Simulation summary

Compound  Symmetry  Case  Functional  Result
Tl5Br4I  I4/mmm  (110) surface, 10.0 Å film  r²SCAN  mean distance to the nearest neighbour 3.280 Å; distance between the film's outermost nuclei 6.985 Å; shortest distance between two atoms 3.244 Å
monoclinic K₂PbSSe  P2₁/m  (010) surface plane, 6.5 Å thick layer  HSE  mean distance to the nearest neighbour 2.808 Å; distance between the film's outermost nuclei 5.933 Å; shortest distance between two atoms 2.506 Å
CaFeGe2O6  C2/c  (001) surface, 7.8 Å film  r²SCAN  mean distance to the nearest neighbour 1.820 Å; distance between the film's outermost nuclei 6.667 Å; shortest distance between two atoms 1.702 Å
hexagonal TaCu₂  P6/mmm  (11-20) surface plane, 4.2 Å thick layer  r²SCAN  mean distance to the nearest neighbour 2.604 Å; distance between the film's outermost nuclei 2.572 Å; shortest distance between two atoms 2.604 Å
tetragonal SrAg₂SbAs  P4/nmm  (100) surface plane, 9.2 Å thick layer  r²SCAN  mean distance to the nearest neighbour 2.838 Å; distance between the film's outermost nuclei 7.554 Å; shortest distance between two atoms 2.644 Å
hexagonal Te₂Se  P6₃mc  two-dimensional crystal, 2-layer  r2SCAN+D3(BJ)  mean distance to the nearest neighbour 2.892 Å; height between the outermost atoms 9.844 Å; mean spacing of the layers 6.383 Å
monoclinic YSc₄AlN₆  C2/m  (100) surface plane, 9.5 Å thick layer  r²SCAN  mean distance to the nearest neighbour 2.043 Å; distance between the film's outermost nuclei 7.941 Å; shortest distance between two atoms 1.883 Å
hexagonal Yb₅Si₃  P6₃/mcm  (10-11) surface plane, 4.8 Å thick layer  r²SCAN  mean distance to the nearest neighbour 2.783 Å; distance between the film's outermost nuclei 4.419 Å; shortest distance between two atoms 2.556 Å
LaY4Au5  -  (110) film, about 10 Å thick, with Cu for the outermost Au  GGA-PBEsol  mean distance to the nearest neighbour 2.854 Å; height between the outermost atoms 7.632 Å; distance from a replaced site to the nearest atom of the rest of the film 2.791 Å
La4YIn5  P4/mmm  (101) surface, 11.2 Å film  r²SCAN  mean distance to the nearest neighbour 3.282 Å; distance between the film's outermost nuclei 9.979 Å; shortest distance between two atoms 3.167 Å
tetragonal AuSn₅Sb₄  I4/mmm  (100) surface plane, 6.4 Å thick layer  r²SCAN  mean distance to the nearest neighbour 2.934 Å; distance between the film's outermost nuclei 4.412 Å; shortest distance between two atoms 2.740 Å
tetragonal Ta₈W  I4/mmm  (100) surface plane, 19.6 Å thick layer  r²SCAN  mean distance to the nearest neighbour 2.779 Å; distance between the film's outermost nuclei 17.78 Å; shortest distance between two atoms 2.676 Å